At the PET-MAD-S 1.6+D3(BJ) (machine-learned potential) level, trigonal GaInSeTe (space group P3m1) shows a polycrystalline shear modulus in the Voigt-Reuss-Hill approximation of 17.87 GPa, an E_VRH of 44.92 GPa, an elastic stiffness coefficient c11 of 69.64 GPa, an elastic stiffness coefficient c12 of 18.66 GPa, an elastic stiffness coefficient c13 of 15.19 GPa and an elastic stiffness coefficient c33 of 45.77 GPa.
According to WC, monoclinic Ag5Sn (space group C2/m) has an enthalpy of formation of 0.0 eV atom⁻¹.
According to hybrid DFT (HSE06), a (10-10)-cut slab of CrI6LiRb2 (about 14 Å thick (on the ordered crystal's own axes), with Cl for the outermost I) has a net spin moment of 0.3 μ_B/atom.
According to DFT (LDA), 1T-NbSe2 (space group P-3m1) has a N(E) within ~0.4 eV of E_F of 0.544 states/eV per atom.
At the DFT (r2SCAN) level, RaSb2O6 (space group P-31m) shows an enthalpy of formation of -2.0 eV atom⁻¹.
At the MACE-MPA-0 (machine-learned potential) level, orthorhombic Au4MgTi (space group Cmmm) shows an enthalpy of formation of -0.5 eV atom⁻¹.
According to r2SCAN+rVV10, a magnesium-for-manganese substitution in tetragonal Ir3Mn (space group I4/mmm) (1 in 8) has a substitution energy E_sub of 0.4 eV.
At the DFT (LDA) level, a platinum-for-copper substitution in tetragonal AgCuGeHgS4 (space group I-4) (1 in 4) (remark: doubtful: it includes the strain energy of another functional's geometry) shows a substitution energy E_sub of 1.5 eV.